We ran PBEsol on ordered Al0.5Ga0.5N (P3m1, #156) and found that its ΔHf is -1.02 eV/atom.